{"formula": "clean Cu(111) surface", "case": "surface Cu atom (bonded to 9 Cu, and to Sn of the adsorbate; level with the adsorbate-free surface's top heavy atom; one of 3 alike) beside reacted SnH4 (split into H2Sn (on Cu) and 2 × H (on Cu)), θ = 1.14 nm⁻²", "xc": "r2SCAN on r2SCAN+rVV10 geometries", "remark": "other products may be lower", "Bader charge of Cu (ground state) [e]": -0.07, "Bader charge of Cu (with the core hole, counting its charge) [e]": 0.44, "range of the initial-state Cu 2p3/2 shifts over the like atoms (highest less lowest) [eV]": 0.13}